When an O-site vacancy neighboring an O-site vacancy (V_O–V_O) in sapphire (alumina) (charge +2) is calculated with DFT (r2SCAN) (remark: such values missed their lab check, which had only other elements), the initial-state Al 2p binding-energy shift from the perfect crystal (mean over 2 atoms 1.4 Å from the defect's centre) is 0.69 eV, the initial-state Al 2p binding-energy shift from the perfect crystal (mean over 2 atoms 2.9 Å from the defect's centre) is 0.92 eV and the initial-state Al 2p binding-energy shift from the perfect crystal (mean over 2 atoms 3.3 Å from the defect's centre) is 1.00 eV.
When B on Al's site next to interstitial H in wurtzite AlN (space group P63mc) (charge -1) is calculated with DFT (r2SCAN) (remark: such values missed their lab check, which had only other elements), the initial-state Al 2p binding-energy shift from the perfect crystal (mean over 2 atoms 2.1 Å from the defect's centre) is -0.34 eV, the initial-state Al 2p binding-energy shift from the perfect crystal (mean over 2 atoms 2.6 Å from the defect's centre) is -0.32 eV, the initial-state Al 2p binding-energy shift from the perfect crystal (one atom 3.1 Å from the defect's centre) is -0.32 eV, the initial-state Al 2p binding-energy shift from the perfect crystal (mean over 2 atoms 3.3 Å from the defect's centre) is -0.38 eV, the initial-state Al 2p binding-energy shift from the perfect crystal (mean over 2 atoms 4.3 Å from the defect's centre, the lower in value of 2 sorts there) is -1.01 eV and the initial-state Al 2p binding-energy shift from the perfect crystal (one atom 4.3 Å from the defect's centre, the higher in value of 2 sorts there) is -0.95 eV.